With DFT (r2SCAN), we obtain for orthorhombic ScTi2 in Cmcm, no. 63 an intensity reflection coefficient at 450 nm of 57 %, an intensity reflection coefficient at 550 nm of 55 %, an intensity reflection coefficient at 633 nm of 55 % and an intensity reflection coefficient at 650 nm of 56 %.

Calculations on hexagonal Ca3Pd2Ga3Ge in P-62m, no. 189 with DFT (r2SCAN) yield an intensity reflection coefficient at 450 nm of 60 %, an intensity reflection coefficient at 550 nm of 53 %, an intensity reflection coefficient at 633 nm of 55 % and an intensity reflection coefficient at 650 nm of 56 %.

With DFT (r2SCAN), we obtain for rhombohedral Cs2ScU3O12 in R-3m, no. 166 an intensity reflection coefficient at 450 nm of 17 %, an intensity reflection coefficient at 550 nm of 13 %, an intensity reflection coefficient at 633 nm of 12 % and an intensity reflection coefficient at 650 nm of 12 %.

Calculations on tetragonal TaCoIr2 in P4/mmm, no. 123 with DFT (r2SCAN) yield an intensity reflection coefficient at 450 nm of 60 %, an intensity reflection coefficient at 550 nm of 55 %, an intensity reflection coefficient at 633 nm of 54 % and an intensity reflection coefficient at 650 nm of 54 %.

Calculations on trigonal Ti4Co2Pt3 in P-3m1, no. 164 with DFT (r2SCAN) yield an intensity reflection coefficient at 450 nm of 54 %, an intensity reflection coefficient at 550 nm of 52 %, an intensity reflection coefficient at 633 nm of 52 % and an intensity reflection coefficient at 650 nm of 51 %.

With DFT (r2SCAN), we obtain for monoclinic Y6As2P3Te in C2/m, no. 12 an intensity reflection coefficient at 450 nm of 35 %, an intensity reflection coefficient at 550 nm of 35 %, an intensity reflection coefficient at 633 nm of 34 % and an intensity reflection coefficient at 650 nm of 34 %.

With DFT (r2SCAN), we obtain for tetragonal EuAgSeF in P4/nmm, no. 129 an intensity reflection coefficient at 450 nm of 22 %, an intensity reflection coefficient at 550 nm of 21 %, an intensity reflection coefficient at 633 nm of 18 % and an intensity reflection coefficient at 650 nm of 17 %.

With DFT (r2SCAN), we obtain for gamma-TiCu an intensity reflection coefficient at 450 nm of 53 %, an intensity reflection coefficient at 550 nm of 65 %, an intensity reflection coefficient at 633 nm of 60 % and an intensity reflection coefficient at 650 nm of 60 %.

Calculations on tetragonal ZnGa2 in I4/mmm, no. 139 with DFT (r2SCAN) yield an intensity reflection coefficient at 450 nm of 92 %, an intensity reflection coefficient at 550 nm of 92 %, an intensity reflection coefficient at 633 nm of 92 % and an intensity reflection coefficient at 650 nm of 92 %.

With DFT (r2SCAN), we obtain for tetragonal Ca2MgCu3As4 in P-4m2, no. 115 an intensity reflection coefficient at 450 nm of 41 %, an intensity reflection coefficient at 550 nm of 39 %, an intensity reflection coefficient at 633 nm of 32 % and an intensity reflection coefficient at 650 nm of 31 %.

With DFT (r2SCAN), we obtain for tetragonal Sr2Pd4Ga3Sb in P-4m2, no. 115 an intensity reflection coefficient at 450 nm of 53 %, an intensity reflection coefficient at 550 nm of 67 %, an intensity reflection coefficient at 633 nm of 72 % and an intensity reflection coefficient at 650 nm of 72 %.

Calculations on orthorhombic SrIrGe2 in Cmcm, no. 63 with DFT (r2SCAN) yield an intensity reflection coefficient at 450 nm of 40 %, an intensity reflection coefficient at 550 nm of 49 %, an intensity reflection coefficient at 633 nm of 50 % and an intensity reflection coefficient at 650 nm of 50 %.

With DFT (r2SCAN), we obtain for CaNi2Al3 in Cmcm an intensity reflection coefficient at 450 nm of 47 %, an intensity reflection coefficient at 550 nm of 44 %, an intensity reflection coefficient at 633 nm of 48 % and an intensity reflection coefficient at 650 nm of 48 %.

With DFT (r2SCAN), we obtain for DyRhGe in Pnma an intensity reflection coefficient at 450 nm of 43 %, an intensity reflection coefficient at 550 nm of 47 %, an intensity reflection coefficient at 633 nm of 43 % and an intensity reflection coefficient at 650 nm of 42 %.

With r2SCAN+rVV10, we obtain for orthorhombic Ba3In4Bi4 in Immm, no. 71 an intensity reflection coefficient at 450 nm of 57 %, an intensity reflection coefficient at 550 nm of 51 %, an intensity reflection coefficient at 633 nm of 51 % and an intensity reflection coefficient at 650 nm of 51 %.

With DFT (r2SCAN), we obtain for tetragonal MgAgZn2 in P4mm, no. 99 an intensity reflection coefficient at 450 nm of 82 %, an intensity reflection coefficient at 550 nm of 81 %, an intensity reflection coefficient at 633 nm of 78 % and an intensity reflection coefficient at 650 nm of 77 %.